Al$_2$AuPd$_9$ in P4/mmm was studied in r2SCAN, where its average imaginary part of the interband relative permittivity (800–2500 nm) equals 53.
Within r2SCAN, Y2TiInN in P4/mmm is found to have an average imaginary part of the interband relative permittivity (800–2500 nm) of 20.
Within r2SCAN, AlPd$_9$Sn$_2$ in P4/mmm is found to have an average imaginary part of the interband relative permittivity (800–2500 nm) of 37.
Within r2SCAN, LiV2B6 in P6/mmm is found to have an average imaginary part of the interband relative permittivity (800–2500 nm) of 38.
Within r2SCAN, Hf$_5$In$_6$Zr in Immm is found to have an average imaginary part of the interband relative permittivity (800–2500 nm) of 17.
Pd5Te in Cmmm was studied in r2SCAN, where its average imaginary part of the interband relative permittivity (800–2500 nm) equals 53.
AuMoTa in P2$_1$/m was studied in r2SCAN, where its average imaginary part of the interband relative permittivity (800–2500 nm) equals 34.
Mg$_8$Y$_3$ in R-3m was studied in r2SCAN, where its average imaginary part of the interband relative permittivity (800–2500 nm) equals 35.
AgPd$_3$Pt$_2$ in P4/mmm was studied in r2SCAN, where its average imaginary part of the interband relative permittivity (800–2500 nm) equals 56.
InS$_8$Ti$_4$ in R-3m was studied in r2SCAN, where its average imaginary part of the interband relative permittivity (800–2500 nm) equals 13.
Ru$_3$Ta$_5$ in Cmmm was studied in r2SCAN, where its average imaginary part of the interband relative permittivity (800–2500 nm) equals 42.
Within r2SCAN, Sc3HfAl8 in R3m is found to have an average imaginary part of the interband relative permittivity (800–2500 nm) of 30.
Within r2SCAN+rVV10, AgSb$_2$Sr in Pnma is found to have an average imaginary part of the interband relative permittivity (800–2500 nm) of 23.
CoGeLa$_2$ in P2$_1$/m was studied in r2SCAN, where its average imaginary part of the interband relative permittivity (800–2500 nm) equals 26.
Within r2SCAN, Ag$_7$Au$_5$ in Pmm2 is found to have an average imaginary part of the interband relative permittivity (800–2500 nm) of 14.
BaInIr in C2/m was studied in r2SCAN, where its average imaginary part of the interband relative permittivity (800–2500 nm) equals 25.
Y2Ru2Al in Immm was studied in r2SCAN, where its average imaginary part of the interband relative permittivity (800–2500 nm) equals 39.
Ag$_2$BaGeSn in I4mm was studied in r2SCAN, where its average imaginary part of the interband relative permittivity (800–2500 nm) equals 11.
Zr4Sb2AsP in P-3m1 was studied in r2SCAN, where its average imaginary part of the interband relative permittivity (800–2500 nm) equals 34.
Ba$_4$Bi$_5$Pd$_2$ in P2/m was studied in r2SCAN+rVV10, where its average imaginary part of the interband relative permittivity (800–2500 nm) equals 23.
BaLa$_4$Te$_5$ in C2/m was studied in r2SCAN+rVV10, where its average imaginary part of the interband relative permittivity (800–2500 nm) equals 7.0.
Within r2SCAN, AlPPt$_5$ in P4/mmm is found to have an average imaginary part of the interband relative permittivity (800–2500 nm) of 25.
Cu$_2$Ga$_9$Sc$_3$ in Immm was studied in r2SCAN, where its average imaginary part of the interband relative permittivity (800–2500 nm) equals 41.
CHf$_4$N$_2$ in C2/m was studied in r2SCAN, where its average imaginary part of the interband relative permittivity (800–2500 nm) equals 23.